{"compound": "amorphous In-Ga-Zn-O (In:Ga:Zn = 1:2:1)", "system": "O atom (bonded to 2 In and 2 Ga; 3.51 Å from the defect) at interstitial H (charge -1; as H on metal; nearest metals Zn at 1.6 Å, In at 1.9 Å, Ga at 2.8 Å, In at 2.9 Å and In at 2.9 Å)", "method": "HSE06 on r2SCAN geometries", "remark": "such values missed their lab check; a learned potential made the glass; usually not the lowest form at this charge", "oxygen-17 quadrupolar coupling C_Q [MHz]": 3.46}
{"compound": "a-Al2O3 slab with 7.2 surface OH per nm²", "system": "HfCl4 adsorbed on a full inhibitor layer of bis(dimethylamino)dimethylsilane (bound by SiMe2(NMe2)2 + H* → SiC4H12N* + C2H7N; 1.8 per nm²), less one molecule per cell,, 1.11 nm² cell, gas at 10 Pa", "method": "transition-state theory on ωB97M-V//r2SCAN+rVV10", "remark": "not checked against measurements; one patch of a glass that a learned potential made; the slab has a lower form; with estimated vibrations", "common logarithm of the fraction of sites occupied by the intact molecule at equilibrium at 250 °C, disregarding reactions": 0.0}
{"compound": "wurtzite AlN with Mg on 8.33% of the cation sites and Sn on 8.33% of the cation sites", "system": "stress-free, one quasi-random Al40Mg4Sn4N48 cell", "method": "LDA", "piezoelectrically stiffened longitudinal sound velocity along the c axis [km s⁻¹]": 9.80}
{"compound": "monoclinic hafnia", "system": "Sc_{Hf} defect, charge -1, no free-carrier scattering, 1e20 defects/cm³", "method": "PBEsol (partly with r2SCAN force constants) + T-matrix and Boltzmann transport", "remark": "the same calculation in r2SCAN missed its lab check on dopants that give free carriers; the defect's scattering is probably a little low; the host's anharmonic force constants fit less well than usual", "average phonon-defect relaxation rate 1/τ at 1.5 THz, force-constant change only [ns⁻¹]": 0.34, "average phonon-defect relaxation rate 1/τ at 2 THz, force-constant change only [ns⁻¹]": 1.3, "average phonon-defect relaxation rate 1/τ at 3 THz, force-constant change only [ns⁻¹]": 11, "average phonon-defect relaxation rate 1/τ at 4 THz, force-constant change only [ns⁻¹]": 21, "average phonon-defect relaxation rate 1/τ at 6 THz, force-constant change only [ns⁻¹]": 31, "average phonon-defect relaxation rate 1/τ at 8 THz, force-constant change only [ns⁻¹]": 18}
{"compound": "AlN(10-10), with one NH2 on each top Al and one H on each top N", "system": "band of the wag of CH2 bonded to C and N (2 modes per cell) at the reacting site after the step N-H* + Hf(NEtMe)4 → N-Hf(NEtMe)3* + HNEtMe, 0.9 nm² cell", "method": "r2SCAN+rVV10", "remark": "noisy force constants; the product may have lower forms", "assigned motion's contribution to the vibrational band [%]": 71}
{"compound": "diamond cubic Si", "space_group": "Fd-3m", "system": "Fe on Si's site, in its lowest form at each charge", "method": "DD-r2SCAN", "ΔV_rel (q = +1, E_F = E_V) [Å3]": 1.1, "relaxation volume at charge +1, Fermi level at the bottom of the conduction band [Å3]": -1.6, "min. slope of formation energy vs. (001) biaxial tensile strain across orientational variants of the defect, q = +1, E_F = VBM [meV/%]": -52, "maximum dE_f/dε over defect orientations for biaxial tensile strain in the (001) plane, q = +1, E_F at the VBM [meV/%]": 77, "strain derivative of the defect formation energy for uniaxial stress along [110] (tensile strain positive), charge state +1, E_F at the VBM, minimum over defect orientations [meV/%]": -24, "maximum strain derivative of the defect formation energy over orientations, uniaxial tension along [110], charge state +1, Fermi level at the VBM [meV/%]": 36}
{"compound": "CH2CHOH on the (110) surface of molybdenum", "method": "RPBE//rev-vdW-DF2", "remark": "the same calculation in rev-vdW-DF2 missed its lab check", "E_ad (negative = bound) [eV]": -0.81, "formation energy E_f with respect to gaseous CH4, H2O and H2 [eV]": 2.35}
{"compound": "gas-phase dissociative ionization e⁻ + GaMe(NEt2) → Ga(NEt2)⁺ + CH3 + 2 e⁻", "method": "PBE0-D3(BJ)//ωB97X-D3(BJ)", "remark": "not checked against measurements", "0 K thermochemical limit for the reaction [eV]": 8.22}
{"compound": "a-SiO2 with 4.1 surface OH sites per nm²", "system": "band of the symmetric C-H stretch of CH3 bonded to N (3 modes per cell) at the reacting site after the step O-H* + Hf(NEtMe)4 → O-Hf(NEtMe)3* + HNEtMe, 1.5 nm² cell", "method": "r2SCAN+rVV10", "remark": "such values missed their lab check in r2SCAN+rVV10; one small patch, and a learned potential made the glass; the product may have lower forms", "intensity-weighted mean harmonic frequency [cm-1]": 2951, "Morse estimate of the anharmonic vibrational wave number [cm-1]": 2821, "harmonic wavenumber with deuterium substituted for hydrogen [cm-1]": 2120}
{"compound": "adsorbed CH3CHOH on Ir(111) with preadsorbed F at 11.6 atoms/nm²", "system": "1.03 nm² cell", "method": "RPBE//rev-vdW-DF2", "remark": "the same calculation in rev-vdW-DF2 missed its lab check on clean surfaces", "formation energy E_f with respect to gaseous CH4, H2O and H2 [eV]": 1.58, "adsorption energy difference from the bare surface (positive if weaker) [eV]": -0.76}
{"compound": "adsorbed NH on the Al/Ir-terminated (110) surface of IrAl", "system": "1.02 nm² cell", "method": "rev-vdW-DF2", "Φ(θ = 1.0 nm⁻²) [eV]": 4.89, "layer-averaged Bader charge of the adsorbates at a surface density of 1.0 nm⁻² [e]": -1.26, "Φ(θ = 3.9 nm⁻²) [eV]": 4.27, "layer-averaged Bader charge of the adsorbates at a surface density of 3.9 nm⁻² [e]": -1.30, "Φ(θ = 5.9 nm⁻²) [eV]": 3.79, "layer-averaged Bader charge of the adsorbates at a surface density of 5.9 nm⁻² [e]": -1.28}
{"compound": "titanium mononitride (TiN)", "system": "diffusion of Ti-site Zn via Ti vacancies, path: the lowest for long-range travel", "method": "r2SCAN", "remark": "not checked against measurements", "activation barrier for hopping [eV]": 3.55}